Computed values

formula; space group; theory; minimum first-shell distance around In [Å]; maximum first-shell bond length around indium [Å]
monoclinic In2Cu2Te3S; C2, No. 5; HSE06; 2.534; 2.816
monoclinic In2Ni3Pd2; C2/m, No. 12; r2SCAN; 2.681; 2.886